Calculated properties

| formula | symmetry | system | functional | remark | result |
|---|---|---|---|---|---|
| WTi₇Si₅Ge₃ | #6 | neutral Si vacancy (site 2 of 5), periodic cell with 32 atoms | r2SCAN | - | D(E) averaged from about 0.4 eV below to about 0.4 eV above EF 0.627 states/eV per atom |
| Sc2TeSe | P63/mmc | - | HSE06 | - | D(E) averaged from about 0.4 eV below to about 0.4 eV above EF 0.340 states/eV per atom |
| Nb₅Se₄ | #87 | - | GFN1-xTB (tight binding) | doubtful: the average over energy may be far from the value at the Fermi level itself, and can even change the other way | D(E) averaged from about 0.4 eV below to about 0.4 eV above EF 1.455 states/eV per atom |
| MgY₃Rh₈ | #8 | neutral Rh vacancy (site 1 of 4), periodic cell with 36 atoms | r²SCAN+SOC | - | D(E) averaged from about 0.4 eV below to about 0.4 eV above EF 0.739 states/eV per atom |
| Mg2CrCo3S8 | R-3m | neutral Cr-on-Co antisite, 28-atom cell, from the pure elements | PBEsol | not the ground state | formation energy -0.57 eV |
| SrY2S3 | P-3m1 | (11-20) surface, 7.9 Å film | HSE06 | - | vacuum work function 2.27 eV |
| HgZn₂Se₃ | #9 | - | PBEsol | - | lowest zone-centre optic mode frequency (negative when imaginary) 30.06 1/cm |
| Bi₂Si₃S₉ | #176 | - | PBEsol | - | calculated Eg 1.75 eV |